Simulation summary

Task: estimate the rev-vdW-DF2 result for MoO2(acac)2 adsorbed on Mo(110) precovered with 9.1 O per nm² (1.75 nm² cell, acac: acetylacetonate).
Answer: shortest bond between an Mo atom of the adsorbate and an Mo atom of the surface 2.58 Å, shortest adsorbate-to-substrate C–Mo bond distance 2.28 Å, shortest adsorbate-to-substrate O–Mo bond distance 2.03 Å, maximum C-C bond length within the adsorbate 1.52 Å, maximum Mo-O bond length within the adsorbate 2.12 Å and maximum C-O bond length within the adsorbate 1.42 Å